Calculated properties

Q: What does PET-OMat-S (machine-learned potential) give for MgTlSbCl6 in P312?
A: The formation enthalpy is -1.43 eV atom⁻¹.

Q: What does r2SCAN give for CaAg2GeSi in I4mm?
A: The formation enthalpy is -0.31 eV atom⁻¹.

Task: estimate the r2SCAN result for C2Mn2Sr in I4/mmm, no. 139.
Answer: formation enthalpy -0.13 eV atom⁻¹

Q: What does PBEsol+D3(BJ) give for GaGeSb in R-3m, no. 166 (remark: doubtful: it includes the strain energy of another functional's geometry)?
A: The formation enthalpy is 0.04 eV atom⁻¹.

Q: What does HSE06 give for molybdenum diphosphide in C2/m, no. 12?
A: The formation enthalpy is -0.58 eV atom⁻¹.

Task: estimate the RPA@PBEsol result for FeWB4 in Immm (remark: doubtful: it includes the strain energy of another functional's geometry).
Answer: formation enthalpy -0.05 eV atom⁻¹

Task: estimate the HSE06 result for Au3V in P4/mmm, no. 123 (remark: not the ground state; doubtful).
Answer: formation enthalpy 0.05 eV atom⁻¹

Task: estimate the vdW-DF2 result for Al4GeLa2SiZn2 in Amm2, no. 38.
Answer: formation enthalpy -0.39 eV atom⁻¹